Calculated properties

Calculations on a (10-10)-oriented Cl6 Li1 Ti1 Tl2 surface in P-3m1, #164 (5.9 Å slab) with DFT (PBEsol) yield a specific surface energy of 0.07 J/m^2.
With DFT (PBEsol), we obtain for the (101) surface of Ba2Ag6As5 in I4/mmm (4.5 Å film) a specific surface energy of 0.58 J/m^2.
With SOGGA, we obtain for a (11-20)-oriented At1 Co1 O6 Pb1 surface in P312, #149 (5.2 Å slab) (remark: doubtful: it includes the strain energy of another functional's geometry) a specific surface energy of 0.51 J/m^2.
With DFT (PBEsol), we obtain for a (1 0 0)-oriented Ru2 Sn1 U2 surface in P4/mbm, #127 (7.5 Å slab) a specific surface energy of 1.85 J/m^2.
With PET-OMat-S (machine-learned potential), we obtain for the (0001) surface of NpBr3 in P63/m (8.7 Å film) a specific surface energy of 0.00 J/m^2.
Calculations on a (1 0 0)-oriented Ag1 Zn4 surface in C2/m, #12 (11.8 Å slab) with HSEsol (remark: doubtful: it includes the strain energy of another functional's geometry) yield a specific surface energy of 0.82 J/m^2.
Calculations on a (11-20)-oriented As1 C1 Ti2 surface in R-3m, #166 (7.9 Å slab) with DFT (PBEsol) yield a specific surface energy of 2.08 J/m^2.
Calculations on a (1 0 0)-oriented N2 Ti1 V2 W1 surface in Imm2, #44 (5.9 Å slab) with SCAN+rVV10 (remark: doubtful: it includes the strain energy of another functional's geometry) yield a specific surface energy of 2.48 J/m^2.